r²SCAN+rVV10 predicts that the band of the bend of OH bonded to two Al (the lower in wavenumber of 2 such; 2 modes per cell) at the reacting site before the step O-H* + SiH2Cl2 → O-SiH2Cl* + HCl on hydroxylated α-Al2O3(0001), with 15.3 bridging OH per nm² (1.4 nm² cell) (remark: such values missed their lab check in r2SCAN+rVV10; less sure, as it couples to atoms that were held) has a harmonic wavenumber (intensity-weighted mean) of 794 cm-1 and a harmonic wavenumber with D in place of H of 629 cm-1.